Computed values

Q: What does PBEsol+SOC give for Mo substituting for Te in InSiTe3 [P-31m] (1 in 18) (remark: doubtful: the moment doesn't fit the electron count, so bands are partly filled on this k-mesh)?
A: The M_tot per cell is 2.2 Bohr magnetons, the maximum site-projected spin moment is 1.550 Bohr magnetons and the maximum absolute local orbital moment is 0.016 Bohr magnetons.

Q: What does HSE06 hybrid DFT give for F substituting for O in Fe2O3 [R-3c] (4.17% F) (remark: doubtful: the cells may be in different spin or electronic states, so their differences needn't come from the stated change)?
A: The M_tot per cell is 79 Bohr magnetons.

Task: estimate the DFT (PBEsol) result for neutral antisite vanadium on the Pd sublattice in PdPt6V [P4/mmm] (32-site supercell) (remark: doubtful).
Answer: M_tot per cell 0.278 Bohr magnetons and maximum site-projected spin moment 0.218 Bohr magnetons

Task: estimate the r2SCANh result for a neutral vacant S site (Va_S) (site 7 of 7) in ordered HfSnS3.5Se0.5 [Pm] (24-site supercell) (remark: doubtful).
Answer: M_tot per cell 0.250 Bohr magnetons and maximum site-projected spin moment 0.037 Bohr magnetons

Task: estimate the r2SCAN+rVV10 result for Pt substituting for Sc (site 3 of 3) in B-type Sc2O3 [C2/m] (1 in 12).
Answer: M_tot per cell 1 Bohr magnetons and maximum site-projected spin moment 0.518 Bohr magnetons

Task: estimate the PBEsol+SOC result for Re replacing Si (Re_Si) in 3C-carborundum (1/27 substitution) (remark: doubtful: the moment doesn't fit the electron count, so bands are partly filled on this k-mesh).
Answer: M_tot per cell 1.562 Bohr magnetons, maximum site-projected spin moment 1.057 Bohr magnetons and maximum absolute local orbital moment 0.005 Bohr magnetons

Task: estimate the MS1 result for Cl replacing O (Cl_O) in iron(III) vanadate [I-4m2] (1/16 substitution).
Answer: M_tot per cell 0.998 Bohr magnetons and maximum site-projected spin moment 3.956 Bohr magnetons

Q: What does HSE06 hybrid DFT give for a neutral vacant La site (Va_La) (next to 3 F) in La2Se2HF [P-6m2] (24-site supercell) (remark: doubtful)?
A: The M_tot per cell is 3 Bohr magnetons and the maximum site-projected spin moment is 0.335 Bohr magnetons.

Q: What does DFT-LDA give for a neutral vacant As site (Va_As) in chromium diarsenide [Pnn2] (36-site supercell) (remark: doubtful: the moment doesn't fit the electron count, so bands are partly filled on this k-mesh)?
A: The M_tot per cell is 0.846 Bohr magnetons and the maximum site-projected spin moment is 2.758 Bohr magnetons.

Task: estimate the r2SCAN+D3(BJ)-ATM result for Sb replacing Ti (Sb_Ti) in TiZr2SiO8 [Cmm2] (1/4 substitution).
Answer: M_tot per cell 1 Bohr magnetons and maximum site-projected spin moment 0.596 Bohr magnetons

Q: What does rVV10 give for W replacing Ag (W_Ag) in AgNCO [P21/m] (1/8 substitution)?
A: The M_tot per cell is 4.983 Bohr magnetons and the maximum site-projected spin moment is 2.081 Bohr magnetons.

Q: What does r2SCAN+D3(BJ) give for Sb substituting for Cd (site 1 of 2) in Cd2Zn5S7 [Cm] (1 in 4)?
A: The M_tot per cell is 1 Bohr magnetons and the maximum site-projected spin moment is 0.328 Bohr magnetons.

Q: What does r2SCAN+D3(BJ)-ATM give for a neutral vacant Ga site (Va_Ga) (site 1 of 2) in Ga2Mg3Si3N8 [P-4] (32-site supercell)?
A: The M_tot per cell is 3 Bohr magnetons and the maximum site-projected spin moment is 0.495 Bohr magnetons.

Task: estimate the r2SCAN meta-GGA result for Cr replacing Ge (Cr_Ge) (site 1 of 2) in ordered Sn0.5GeSi1.5N4 [Pm] (1/4 substitution).
Answer: M_tot per cell 2 Bohr magnetons and maximum site-projected spin moment 1.896 Bohr magnetons

Task: estimate the r2SCAN meta-GGA result for a neutral vacant F site (Va_F) in AlLiFr2F6 [P-3m1] (30-site supercell).
Answer: M_tot per cell 1 Bohr magnetons and maximum site-projected spin moment 0.057 Bohr magnetons

Task: estimate the DFT (PBEsol) result for F replacing O (F_O) (next to 1 Ga and 1 Nb) in NbGaBa2O6 [P4/mmm] (1/24 substitution) (remark: doubtful).
Answer: M_tot per cell 0.111 Bohr magnetons and maximum site-projected spin moment 0.013 Bohr magnetons

Task: estimate the DFT (PBEsol) result for a neutral vacant O site (Va_O) in MnCoCa3O6 [R-3c] (44-site supercell).
Answer: M_tot per cell 24 Bohr magnetons and maximum site-projected spin moment 2.863 Bohr magnetons

Task: estimate the DFT-LDA result for a neutral In interstitial in In3GaAl4N8 [Pm] (32-atom cell) (remark: doubtful).
Answer: M_tot per cell 0.276 Bohr magnetons and maximum site-projected spin moment 0.040 Bohr magnetons

Task: estimate the HSE06 hybrid DFT result for Ga replacing Zn (Ga_Zn) (4-fold site) in Zn3LaN3 [P63/mmc] (1/18 substitution) (remark: doubtful).
Answer: M_tot per cell 1 Bohr magnetons

Task: estimate the DFT (PBEsol) result for a neutral vacant In site (Va_In) (6-fold site) in barium indium oxide [Pmm2] (36-site supercell) (remark: doubtful: the moment doesn't fit the electron count, so bands are partly filled on this k-mesh).
Answer: M_tot per cell 1.222 Bohr magnetons and maximum site-projected spin moment 0.214 Bohr magnetons

Q: What does r2SCAN meta-GGA give for Rb replacing Cs (Rb_Cs) in NiCs2P2S6 [P21/c] (1/8 substitution)?
A: The M_tot per cell is 8 Bohr magnetons and the maximum site-projected spin moment is 1.454 Bohr magnetons.

Task: estimate the r2SCAN meta-GGA result for Al replacing Si (Al_Si) (next to 3 Fe and 6 Ti) in FeTiSi [P-62m] (1/9 substitution).
Answer: M_tot per cell 7.606 Bohr magnetons and maximum site-projected spin moment 1.375 Bohr magnetons

Task: estimate the N12 result for Sb replacing Pb (Sb_Pb) in Sn2PbMgTe4 [P2/m] (1/4 substitution) (remark: doubtful).
Answer: M_tot per cell 0.101 Bohr magnetons and maximum site-projected spin moment 0.016 Bohr magnetons

Task: estimate the HSE06 hybrid DFT result for Mn substituting for Ir in Ca2IrInN [P4/mmm] (1 in 6) (remark: doubtful).
Answer: M_tot per cell 3.959 Bohr magnetons